First-principles data

CrB4 (Pnnm), (001) surface, 8.5 Å film by PBEsol -> density of states N(E) averaged over approximately EF ± 0.2 eV 0.289 states/eV per atom, spin polarization around the Fermi energy -1.19 %, maximum site-projected spin moment 0.694 μB
SrMg2InSn (I4mm), (100) surface, 7.0 Å film by r2SCAN -> density of states N(E) averaged over approximately EF ± 0.2 eV 0.454 states/eV per atom